| formula | space group | case | method | result |
|---|---|---|---|---|
| cubic NiSi2 | Fm-3m | nickel-site iridium (Ir_Ni) | DFT (r2SCAN) | Bader charge of Ir -2.37 e; magnetic moment of Ir 0 μB; relaxation volume 6.1 Å³; shortest Ir-Si distance 2.43 Å |
| cubic Nb | Im-3m | migration of the iridium interstitial | DFT (r2SCAN) | Bader charge of Ir (in the lowest state) -1.89 e; magnetic moment of Ir (in the lowest state) 0 μB; relaxation volume (in the lowest state) 24.7 Å³; shortest Ir-Nb distance (in the lowest state) 2.36 Å |
| tetragonal NbAl3 | I4/mmm | iridium diffusion by exchange with a vacancy, substituting for Al, as a complex with a vacant Al site | DFT (r2SCAN) | Bader charge of Ir (in the lowest state) -3.61 e; magnetic moment of Ir (in the lowest state) 0 μB; relaxation volume (in the lowest state) -2.0 Å³; shortest Ir-Al distance (in the lowest state) 2.63 Å; shortest Ir-Nb distance (in the lowest state) 2.86 Å |
| NbC | Fm-3m | Ir migration by the vacancy mechanism, on Nb's site, paired with a vacancy of Nb | DFT (r2SCAN) | Bader charge of Ir (in the lowest state) 0.55 e; magnetic moment of Ir (in the lowest state) 0 μB; relaxation volume (in the lowest state) -4.4 Å³; shortest Ir-C distance (in the lowest state) 2.19 Å |